DFT results

| Compound | Space group | Method | Electron effective mass [m_e] |
|---|---|---|---|
| Ca₈In₂N₄Si | Ibam | r2SCAN meta-GGA | 0.95 |
| Cl₆CsTl₂U | R3 | r2SCAN+U | 1.60 |
| CsI₆SbV | P312 | r2SCAN+U+rVV10 | 2.30 |
| calcium orthostannate | Cmce | r2SCAN meta-GGA | 0.44 |
| Br₅LiNa₄ | R-3m | r2SCAN+rVV10 | 0.34 |
| I₃KTl₂ | Immm | r2SCAN+rVV10 | 0.46 |
| LiMo₂O₄ | C2/c | r2SCAN+U | 15.00 |
| lithium fluoride | Fm-3m | r2SCAN meta-GGA | 0.90 |
| AsB₂P | P-4m2 | r2SCAN meta-GGA | 0.37 |
| Cs2Na3TlO4 | P21/c | r2SCAN meta-GGA | 0.44 |
| Cs₂N₁₂Zn | Pca2₁ | r2SCAN meta-GGA | 4.20 |
| Li2NpSn3Se6 | C2/m | r2SCAN+rVV10 | 4.00 |
| FMoO₄P | C2/m | r2SCAN+U | 3.00 |
| LuRbTe₂ | P6₃/mmc | r2SCAN+rVV10 | 0.47 |
| C₁₉H₁₆ClNO₂ | P-1 | r2SCAN+rVV10 | 14.00 |
| CaI₂N₂ | C2/m | r2SCAN+rVV10 | 0.90 |
| AgAsPtS₂ | Cmc2₁ | r2SCAN meta-GGA | 0.33 |
| wurtzite lanthanum nitride | - | r2SCAN meta-GGA | 0.45 |
| cesium magnesium phosphate | Pnma | r2SCAN meta-GGA | 0.47 |
| double perovskite Ba₂O₆SbSm | - | r2SCAN meta-GGA | 0.41 |
| Na3OsCl8 | C222 | r2SCAN+rVV10 | 10.00 |
| BaCoLu₂O₅ | Pnma | r2SCAN+U | 7.40 |
| C₁₈H₃₀N₁₂NiO₈S₆ | P-1 | r2SCAN+rVV10 | 47.00 |
| Ba₂Cu₂Se₅U | C2/m | r2SCAN+rVV10 | 5.60 |
| Nb2Br8Cl | P-1 | r2SCAN+rVV10 | 1.80 |
| BaFK₂Sb | P4/mmm | r2SCAN+rVV10 | 0.26 |
| yttrium thiophosphate | P2₁/c | r2SCAN+rVV10 | 1.50 |
| NaAgBrCl | P-6m2 | r2SCAN+rVV10 | 0.31 |
| C₁₈H₁₄MnN₈O₄ | P-1 | r2SCAN+rVV10 | 4.10 |
| Bi₃Cl₇Te | P3m1 | r2SCAN+rVV10 | 0.54 |
| CaGa4Se7 | Pmn21 | r2SCAN+rVV10 | 0.30 |
| Bi₄MgTe₇ | P-3m1 | r2SCAN+rVV10 | 0.26 |